Calculated properties

1. ScSi on Si(111), with segregated P: r²SCAN with HSE06 band edges (remark: this method failed its lab check) n-type SBH 0.38 eV, p-type SBH 0.74 eV
2. Na(110) on Li-ended LiAlO2(101) (γ-LiAlO2 structure): r²SCAN+rVV10 with HSE06 band edges n-type SBH 1.24 eV
3. ScGa₃ contact on c-BN(001): r²SCAN with HSE06 band edges (remark: this method failed its lab check) n-type SBH 3.00 eV, p-type SBH 2.79 eV
4. ruthenium dioxide contact on c-BN(110): r²SCAN with HSE06 band edges (remark: this method failed its lab check) n-type SBH 4.00 eV, p-type SBH 1.78 eV
5. niobium-germanium contact on 3C-SiC(110): r²SCAN with HSE06 band edges (remark: this method failed its lab check) n-type SBH 0.30 eV, p-type SBH 1.92 eV
6. TiSi2 on Ga2AsSb(001): r²SCAN with HSE06 band edges (remark: this method failed a lab check: a barrier's change between two contacts on one III–V crystal; this method failed a lab check: a barrier's change between two nitrides or other such compounds on Si or Ge) n-type SBH 0.08 eV, p-type SBH 0.33 eV
7. LaOs2 on c-BN(110): r²SCAN with HSE06 band edges (remark: this method failed its lab check) n-type SBH 2.08 eV, p-type SBH 3.70 eV
8. tungsten disulfide (0001) [P6₃/mmc] with a lanthanum(111) [Fm3̄m] overlayer: r²SCAN+rVV10 with HSE06 band edges (remark: this method failed a lab check: a barrier's change between two metals on one substrate) n-type SBH 0.50 eV, p-type SBH 1.01 eV
9. ZrIr2 on 6H-SiC(000-1): r²SCAN with HSE06 band edges (remark: this method failed its lab check) n-type SBH 1.02 eV, p-type SBH 1.89 eV
10. yttrium diboride contact on silicon(111): r²SCAN with HSE06 band edges (remark: this method failed its lab check) n-type SBH 0.40 eV, p-type SBH 0.72 eV
11. antimony selenide (100) [Pnma] with a ruthenium(0001) [P6₃/mmc] overlayer: r²SCAN+rVV10 with HSE06 band edges (remark: this method failed a lab check: a barrier's change between two metals on one substrate) n-type SBH 0.91 eV, p-type SBH 0.44 eV
12. thulium contact on SiGe(100): r²SCAN with HSE06 band edges (remark: 4f levels left out) n-type SBH 0.26 eV, p-type SBH 0.77 eV
13. zirconia(110) [Pca2₁] with a ditungsten carbide (010) [Pbcn] overlayer: r²SCAN+rVV10 with HSE06 band edges (remark: this method failed a lab check: a barrier's change between two metals on one substrate) n-type SBH 1.28 eV, p-type SBH 4.23 eV
14. thallium contact on gallium phosphide (100): r²SCAN with HSE06 band edges (remark: this method failed a lab check: a barrier's change between two contacts on one III–V crystal; this method failed a lab check: a barrier's change between two nitrides or other such compounds on Si or Ge) n-type SBH 1.57 eV, p-type SBH 0.67 eV
15. Pnma SrRuO3(010) on I41/amd TiO2(112): r²SCAN+rVV10 with HSE06 band edges (remark: this method failed a lab check: a barrier's change between two metals on one substrate) n-type SBH 0.29 eV, p-type SBH 3.30 eV
16. yttrium fluoride (111) with a vanadium(110) overlayer: r²SCAN+rVV10 with HSE06 band edges n-type SBH 3.44 eV
17. titanium disilicide contact on Ga₂AsP(001): r²SCAN with HSE06 band edges (remark: this method failed a lab check: a barrier's change between two contacts on one III–V crystal; this method failed a lab check: a barrier's change between two nitrides or other such compounds on Si or Ge) n-type SBH 0.98 eV, p-type SBH 0.83 eV
18. amorphous Mg0.6Hf0.4O1.4 on monolayer WS2: r²SCAN with hybrid band edges (remark: a learned potential made the glass; this method failed its lab check) conduction band offset (barrier for electrons) 2.635 eV, valence band offset (barrier for holes) 1.485 eV
19. Au₃Cu contact on gallium antimonide (100): r²SCAN with HSE06 band edges (remark: this method failed its lab check) n-type SBH 0.39 eV, p-type SBH 0.15 eV
20. PdIn contact on AlGaN₂(0001̄): r²SCAN with HSE06 band edges (remark: this method failed its lab check) n-type SBH 3.00 eV, p-type SBH 1.19 eV
21. SiC₂N₄(100) [Pn3̄m] with a Nb₅Se₄(100) [I4/m] overlayer: r²SCAN+rVV10 with HSE06 band edges (remark: this method failed a lab check: a barrier's change between two metals on one substrate) n-type SBH 2.49 eV, p-type SBH 3.08 eV
22. tantalum disilicide contact on gallium antimonide (110): r²SCAN with HSE06 band edges (remark: this method failed a lab check: a barrier's change between two contacts on one III–V crystal; this method failed a lab check: a barrier's change between two nitrides or other such compounds on Si or Ge) n-type SBH 0.23 eV, p-type SBH 0.30 eV
23. ZrNi₂Ga contact on silicon(100): r²SCAN with HSE06 band edges (remark: this method failed its lab check) n-type SBH 0.41 eV, p-type SBH 0.71 eV
24. palladium monosilicide contact on silicon(111), with O segregation: r²SCAN with HSE06 band edges (remark: this method failed its lab check) n-type SBH 0.68 eV, p-type SBH 0.44 eV
25. tin diselenide (0001) [P3̄m1] with a cobalt disilicide (111) [Fm3̄m] overlayer: r²SCAN+rVV10 with HSE06 band edges (remark: this method failed a lab check: a barrier's change between two metals on one substrate) n-type SBH 0.19 eV, p-type SBH 1.08 eV
26. Sn in place of Ga at the interface of Au(001) on β-Ga2O3(100), 2.83×10¹⁴ per cm²: HSE06 hybrid DFT (remark: a lone dopant may differ; an idealized interface; the same calculation in r2SCAN failed its lab check on Si and Ge) n-type Schottky barrier Φ_Bn 0.97 eV, p-type Schottky barrier height 3.21 eV
27. I4/mcm CuAl2(110) on Fm-3m LiI(100): r²SCAN+rVV10 with HSE06 band edges (remark: this method failed a lab check: a barrier's change between two metals on one substrate) n-type SBH 2.78 eV, p-type SBH 2.19 eV
28. AuCu contact on diamond(110): r²SCAN with HSE06 band edges (remark: this method failed its lab check) n-type SBH 3.99 eV, p-type SBH 1.31 eV
29. P63/mmc Pt2B(10-10) on Cm ScAl3N4(010) [wurtzite (11-20)]: r²SCAN+rVV10 with HSE06 band edges (remark: this method failed a lab check: a barrier's change between two metals on one substrate) n-type SBH 2.28 eV, p-type SBH 2.76 eV
30. Rh2Si on Si(001), with segregated La: r²SCAN with HSE06 band edges (remark: this method failed its lab check) n-type SBH 0.53 eV, p-type SBH 0.59 eV
31. scandium monosilicide contact on zinc sulfide (110): r²SCAN with HSE06 band edges (remark: this method failed a lab check: a barrier's change between two contacts on one III–V crystal; this method failed a lab check: a barrier's change between two nitrides or other such compounds on Si or Ge) n-type SBH 0.79 eV, p-type SBH 2.57 eV
32. sodium nitrate (101̄4) [R3̄c] with a zirconium disilicide (010) [Cmcm] overlayer: r²SCAN+rVV10 with HSE06 band edges (remark: this method failed a lab check: a barrier's change between two metals on one substrate) n-type SBH 0.67 eV, p-type SBH 4.46 eV